## La2Pt2Ag3 (C2/m)
r2SCAN results
ρλ along the worst axis: 31.3 ×10⁻¹⁶ Ω m²